DFT results

orthorhombic ZnAg<sub>2</sub>Y<sub>6</sub> in Immm, #71 | r2SCAN | cell volume per atom: 27 A^3/atom